We ran HSE06 on the strontium technetium oxide Sr3TcO6 (P21/c, #14) and found that its calculated bandgap energy is 0.98 eV.
When the calcium chromium zirconium nitride CaCrZr2N4 (Cmcm, #63) is calculated with r2SCAN, the zz component of the Ca electric-field-gradient tensor in its principal axis system is -1.59 ×10²¹ V/m², the EFG asymmetry parameter η at the Ca site is 0.99, the Ca NQCC (absolute value) is 1.56 MHz, the highest-frequency Ca NQR line is 0.300 MHz, the zz component of the Cr electric-field-gradient tensor in its principal axis system is -2.31 ×10²¹ V/m² and the EFG asymmetry parameter η at the Cr site is 0.75.
When TiCr2Ni9 intermetallic (P4/mmm, #123) is calculated with r2SCAN, the imaginary part of the dielectric constant due to interband transitions at 0.5 eV is 78, the imaginary part of the dielectric constant due to interband transitions at 0.75 eV is 61, the imaginary part of the dielectric constant due to interband transitions at 1 eV is 41, the imaginary part of the dielectric constant due to interband transitions at 1.25 eV is 38, the imaginary part of the dielectric constant due to interband transitions at 1.5 eV is 41 and the imaginary part of the dielectric constant due to interband transitions at 2 eV is 43.
We ran r2SCAN+rVV10 on AgMn(IO3)3 (P-1, #2) and found that its electron band mass is 2.10 mₑ.
When VRu2Pt intermetallic (P4/mmm, #123) is calculated with r2SCAN, the n(V 3d) per atom summed over filled states is 3.8, the V 3d-band center vs. E_F (occupied states) is -2.23 eV, the n(Ru 4d) per atom summed over filled states is 7.2, the Ru 4d-band center vs. E_F (occupied states) is -2.80 eV, the n(Pt 5d) per atom summed over filled states is 8.7 and the Pt 5d-band center vs. E_F (occupied states) is -4.40 eV.
We ran r2SCAN+rVV10 on Ag2CuHgCl6 (P1) and found that its magnitude of m_s(Cu) with SOC is 0.54 Bohr magnetons.
We ran r2SCAN on the strontium ruthenium fluoride SrRuF6 (R-3m, #166) and found that its zz component of the Sr electric-field-gradient tensor in its principal axis system is 3.54 ×10²¹ V/m², its EFG asymmetry parameter η at the Sr site is 0.56, its Sr NQCC (absolute value) is 26.1 MHz, its highest-frequency Sr NQR line is 4.24 MHz, its zz component of the Ru electric-field-gradient tensor in its principal axis system is 25.0 ×10²¹ V/m² and its EFG asymmetry parameter η at the Ru site is 0.33.
We ran r2SCAN on Ta3Mo2Pd (P4/mmm) and found that its bulk modulus B is 228 GPa.